Simulation summary

r2SCAN run on (11-20)-oriented VMo2CrN4 surface (No. 156), 4.2 Å thick film finished: electronic density of states near the Fermi level (within about 0.2 eV) = 0.596 states/eV per atom
PET-OMat-S (machine-learned potential) run on Hf5NbAl2C4 (P3m1), neutral Al vacancy (next to 6 Al, 3 Hf and 3 Nb), 36-atom cell, from the pure elements finished: formation enthalpy = 2.61 eV
HLE16 run on CdHg4Zn3Te8 (Cmm2), Bi substituting for Zn (site 2 of 2), 1 in 6 finished: calculated largest gap near EF = 0.502 eV, calculated gap between the highest occupied and lowest unoccupied levels = 0.000 eV
vdW-DF run on NbWS3Se (No. 1) finished: electronic density of states near the Fermi level (within about 0.4 eV) = 0.469 states/eV per atom
r2SCAN run on Ga3AlPN2As (No. 6) finished: arithmetic mean of the Voigt and Reuss shear moduli = 69.54 GPa, aggregate Young's modulus Y (VRH) = 175.3 GPa, ΔH_mix relative to Ga3AlP3As (Pm) and Ga3AlN3As (Pm) = 23.15 meV per atom, VRH Poisson's ratio = 0.260, empirically predicted hardness HV = 10.50 GPa, longitudinal sound speed in the polycrystalline material = 6.620 km/s
MS-B86bl run on Hf2PtSi2 (No. 127), neutral Pt on the Hf site, calculated in a cell of 40 atoms finished: electronic density of states near the Fermi level (within about 0.4 eV) = 0.363 states/eV per atom
HSE06 run on Cd5S4Se (I-4) finished: ΔEf = -0.74 eV per atom
r2SCAN run on CoCu (R-3m), (11-20) surface, 5.0 Å film finished: electron work function = 4.44 eV
r2SCAN run on In6Al2N4AsP3 (No. 8) finished: ΔEf = -0.22 eV per atom
r2SCAN+rVV10 run on RuAl6 (No. 63), Ge atom occupying a Ru lattice site, on 1 of 4 sublattice sites finished: electronic density of states near the Fermi level (within about 0.4 eV) = 0.348 states/eV per atom
MACE-MPA-0 (machine-learned potential) run on Cu2CdSnSe3Te (No. 8) finished: arithmetic mean of the Voigt and Reuss shear moduli = 16.12 GPa, aggregate Young's modulus Y (VRH) = 43.32 GPa, VRH Poisson's ratio = 0.344
r2SCAN-L run on TaRhNiZn (I-4m2) finished: electronic density of states near the Fermi level (within about 0.2 eV) = 0.587 states/eV per atom, ⟨vF⟩ = 1.614 10⁵ m/s
HSE06 run on Ta3Nb3AsP5 (No. 1) finished: calculated gap between the highest occupied and lowest unoccupied levels = 0.000 eV
WC run on orthorhombic lanthanum gallium oxide (No. 62), Ti atom occupying a La lattice site, on 1 of 8 sublattice sites finished: net magnetic moment of the simulation cell (spin only) = 1 Bohr magnetons, largest atomic spin magnetic moment = 0.934 Bohr magnetons
PBEsol run on Rb2Sn2O3 (No. 166), neutral Sn vacancy, 28-site supercell, all Δμ = 0 relative to the elemental phases (remark: doubtful) finished: formation enthalpy = 4.25 eV
MACE-MPA-0 (machine-learned potential) run on V3FeN (Cmcm) finished: bulk elastic modulus = 174 GPa